Simulation summary

compound, symmetry, theory, remark, density of states within about 0.4 eV of the Fermi level [states/eV per atom]
Na2HgSI, P4/mmm, WC, doubtful, 0.068